Calculated properties

Sb2Te2S (space group R-3m, #166) by r2SCAN+rVV10 -> shear modulus 20 GPa, Young's modulus 49 GPa
Fe2Ti5SiC5 (space group P4/mmm, #123) by r²SCAN -> shear modulus 153 GPa, Young's modulus 374 GPa
Be4CaBaP4 (space group Cmmm, #65) by r²SCAN -> shear modulus 41 GPa, Young's modulus 104 GPa
CdRuLu2 (space group Pm-3m, #221) by r²SCAN -> shear modulus 40 GPa, Young's modulus 106 GPa
CaSc2O3 (space group P-3m1) by r²SCAN -> shear modulus 104 GPa, Young's modulus 257 GPa
ClF6 (space group Im-3m, #229) by r²SCAN -> shear modulus 4 GPa, Young's modulus 11 GPa
NiBi12O20 (space group C2, #5) by r2SCAN+U -> shear modulus 30 GPa, Young's modulus 75 GPa
BaRb2I4 (space group I-42d, #122) by r²SCAN -> shear modulus 7 GPa, Young's modulus 17 GPa